Computed values

| compound | space group | system | theory | average volume per atom [Å3/atom] |
|---|---|---|---|---|
| Au5HCl4 | I4/mmm | at a pressure of 1.5 GPa | r2SCAN+D3(BJ) | 22 |
| Cs2AuCl4 | I4/mmm | - | SevenNet-l3i5 (machine-learned potential) | 35 |